Computed values

- luzonite Ga3AlAs4 [P-43m], interstitial Mg, an ordered alloy: HSE06 hybrid DFT nearest-neighbour Mg–As distance, charge state +2 2.53 Å
- InAl3As4 [P-43m], interstitial Mg, an ordered alloy: DD-RSH-CAM nearest-neighbour Mg–As distance, charge state +2 2.56 Å